Computed values

GAM predicts that cubic Mg₄La₄CdAg₃In₄ in P4̄3m, No. 215 has a formation energy of -0.25 eV/atom.